Simulation summary

r2SCAN+U run on Fe₂NiO₁₂P₃ in R3̄c, no. 167 finished: plasma frequency ω_p = 1.05 eV, root mean square (RMS) electron velocity on the Fermi surface = 1.06 ×10⁵ m/s, λ × ρ_0 = 50.8 ×10⁻¹⁶ Ω m², minimum unscreened plasma frequency = 0.91 eV, ω_p,max = 1.12 eV, ρλ product along the best axis = 46.3 ×10⁻¹⁶ Ω m²
r2SCAN run on Ca4SnSb in P4/mmm finished: plasma frequency ω_p = 2.41 eV, root mean square (RMS) electron velocity on the Fermi surface = 3.89 ×10⁵ m/s, λ × ρ_0 = 33.9 ×10⁻¹⁶ Ω m², minimum unscreened plasma frequency = 2.33 eV, ω_p,max = 2.55 eV, ρλ product along the best axis = 30.0 ×10⁻¹⁶ Ω m²
r2SCAN run on P₆Pd₂₀Sr₃ in Fm3̄m, no. 225 finished: plasma frequency ω_p = 2.64 eV, root mean square (RMS) electron velocity on the Fermi surface = 3.56 ×10⁵ m/s, λ × ρ_0 = 27.3 ×10⁻¹⁶ Ω m²
r2SCAN run on Ni₈Rh₆Ta in P1̄, no. 2 finished: plasma frequency ω_p = 3.15 eV, root mean square (RMS) electron velocity on the Fermi surface = 2.23 ×10⁵ m/s, λ × ρ_0 = 13.0 ×10⁻¹⁶ Ω m², minimum unscreened plasma frequency = 2.91 eV, ω_p,max = 3.44 eV, ρλ product along the best axis = 11.4 ×10⁻¹⁶ Ω m²
r2SCAN run on N₆Na₃NpU₂ in C2/m, no. 12 finished: plasma frequency ω_p = 0.63 eV, root mean square (RMS) electron velocity on the Fermi surface = 0.76 ×10⁵ m/s, λ × ρ_0 = 121 ×10⁻¹⁶ Ω m², minimum unscreened plasma frequency = 0.24 eV, ω_p,max = 0.98 eV, ρλ product along the best axis = 60.7 ×10⁻¹⁶ Ω m²
r2SCAN+rVV10 run on InSbZn in Pnma, no. 62 finished: plasma frequency ω_p = 1.36 eV, root mean square (RMS) electron velocity on the Fermi surface = 4.64 ×10⁵ m/s, λ × ρ_0 = 135 ×10⁻¹⁶ Ω m², minimum unscreened plasma frequency = 0.98 eV, ω_p,max = 1.70 eV, ρλ product along the best axis = 97.1 ×10⁻¹⁶ Ω m²
r2SCAN run on AlIrPdSc in F4̄3m, no. 216 finished: plasma frequency ω_p = 5.88 eV, root mean square (RMS) electron velocity on the Fermi surface = 6.73 ×10⁵ m/s, λ × ρ_0 = 9.69 ×10⁻¹⁶ Ω m²
r2SCAN run on CaNi₄Sn₂Y in P6̄m2, no. 187 finished: plasma frequency ω_p = 5.11 eV, root mean square (RMS) electron velocity on the Fermi surface = 5.45 ×10⁵ m/s, λ × ρ_0 = 10.8 ×10⁻¹⁶ Ω m², minimum unscreened plasma frequency = 3.89 eV, ω_p,max = 5.62 eV, ρλ product along the best axis = 9.24 ×10⁻¹⁶ Ω m²